Computed values

MgPRu₂ [Cmcm], no spin; DFT (r2SCAN); D_calc 7.65 g/cm³; cohesive energy Ec 4.90 eV atom⁻¹; density of states at the Fermi energy 0.431 per eV per atom
AgHgSe₃Tl (112) [Cm]; r²SCAN+rVV10; surface formation energy 0.4 J/m²
As₃Ba₃NbO [Pnma]; phonons at Γ and the response to a field (r²SCAN+rVV10); static dielectric constant εs (AMSET input) 13.7; effective polar optical phonon energy 20 meV
strontium gallium tantalate [I4/m]; DFT (r2SCAN); lattice thermal conductivity along the a axis at 300 K from the Boltzmann transport equation with r2SCAN 4.20 W m⁻¹ K⁻¹; κph(300 K) parallel to b from the Peierls–Boltzmann equation at the r²SCAN level 4.20 W m⁻¹ K⁻¹; κL along c at 300 K (r2SCAN-BTE) 5.16 W m⁻¹ K⁻¹; phonon mean free path at which the normalized cumulative κL reaches 0.5 (BTE with r2SCAN, T = 300 K) 3.4 nm; κL (avg., isotopically pure, 300 K, r2SCAN-BTE) 4.53 W m⁻¹ K⁻¹; 4ph scattering rate Γ_4ph normalised by the total rate for heat-carrying modes at 300 K (BTE with r2SCAN force constants) 15.5 %
LaS₈Ti₄ [R-3m]; DFT (r2SCAN); D_calc 3.46 g/cm³; formation energy ΔEcp relative to the most competing phases 13 meV atom⁻¹; cohesive energy Ec 5.31 eV atom⁻¹; density of states at the Fermi energy 0.52 per eV per atom
Bi₃Sc₄Se [R-3m]; r²SCAN, with independent particles; thin-film extinction coefficient (k) at λ = 248 nm 1.99; film RI at 248 nm 2.09
beta-hafnium molybdate [C2/c], gap: HSE06, wavelength: 589, thickness: 500; r²SCAN with independent particles and HSE06's gap, where absorption reaches 1 per μm (remark: by direct transitions alone, 0.14 eV above the indirect gap); absorption onset (α = 1 μm⁻¹) 4.58 eV
Ba₂BiInS₅ [Cmc2₁]; AMSET without the carriers' screening of phonons (r²SCAN's bands fitted to HSE06's, with spin-orbit coupling); relative contribution of polar optical phonons to electron scattering in the pure crystal at 900 K 92 %; n-type power factor anisotropy at 900 K (AMSET, best-axis peak over worst-axis value at the same doping) 54.0; maximum n-type power factor along the best axis at 900 K (AMSET) 11.9 μW/(cm K²); AMSET n-type conductivity at 900 K for n = 10¹⁹ cm⁻³ 4 S/cm; AMSET carrier mobility at an n-type doping level of 10¹⁹ cm⁻³ and T = 900 K 2 cm² V⁻¹ s⁻¹
Fe3Co3Si2 [R3m]; r²SCAN+DMFT at 600 K with a fixed double counting; change in resistivity ρ on lowering the assumed scattering rate from Γ to Γ/10 5 %; thermoelectric power factor S²σ of the paramagnetic phase at 600 K from DMFT 8.1 μW/(cm K²); electronic contribution to the thermal conductivity of the paramagnetic phase at 600 K (DMFT) 9.1 W m⁻¹ K⁻¹
thallium arsenic selenide [Cm]; r²SCAN+rVV10; heat of formation -0.1 eV atom⁻¹
Ba₂F₂Se₃Sn [Pnma]; hybrid DFT (HSE06); calculated energy gap 2.8 eV; vs experiment: Ba2F2Se3Sn (orthorhombic): band gap 2.49 eV
chalcopyrite magnesium germanium arsenide; perturbation theory (r²SCAN); ε∞ (AMSET input) 9.9
Ba2MgGe2O7 [P-421m], gap: HSE06, wavelength: 589, thickness: 500; r²SCAN with independent particles and HSE06's gap, at long wavelengths; n(0) (IPA) 1.71; static birefringence Δn (IPA) 0.036
CoMn (110) [Pm-3m]; DFT (r2SCAN); surface formation energy 2.4 J/m²
Ag₇Pt₅ [Pm]; vdW-DF3-opt2; magnetization M 0.0 μB/atom
Ni₅O₈ [R-3m]; r²SCAN+U; D_calc 5.25 g/cm³; formation energy ΔEcp relative to the most competing phases 59 meV atom⁻¹
Cu₄S₄Ti [I-42m]; DFT (r2SCAN); heat of formation -0.7 eV atom⁻¹
Mn₂Nb Laves phase; r²SCAN+DMFT at 600 K with a fixed double counting, paramagnetic, from the conductivity under 0.5 eV; plasma energy from the DMFT conductivity integrated up to 0.5 eV 4.58 eV
C₂WY (001) [Pnma]; DFT (r2SCAN); surface formation energy 1.8 J/m²
Sc3Se [Cmcm], (023) surface; DFT (r2SCAN); surface formation energy 1.1 J/m²
Na5Ca2 [I4/mmm], (107) surface; DFT (r2SCAN); surface formation energy 0.3 J/m²
LiO₈Ti₄ [Cm]; DFT (r2SCAN); calculated energy gap 0.0 eV
AgCuGeHgTe₄ [I-4]; hybrid DFT (HSE06) (remark: k-mesh untested); lattice thermal conductivity along the a axis at 300 K from the Boltzmann transport equation with HSE06 1.50 W m⁻¹ K⁻¹; phononic thermal conductivity κph parallel to the crystallographic b axis at 300 K from the BTE at the HSE06 level 1.50 W m⁻¹ K⁻¹; κL,c (300 K, BTE, HSE06) 1.45 W m⁻¹ K⁻¹; isotropic average of κl at 300 K in the absence of isotopic disorder (HSE06 Boltzmann transport calculation) 1.50 W m⁻¹ K⁻¹; highest principal lattice thermal conductivity at 300 K from the Peierls–Boltzmann equation with the HSE06 hybrid functional 1.50 W m⁻¹ K⁻¹
B27 hafnium monoboride (211); DFT (PBEsol); E_vac − EF 3.6 eV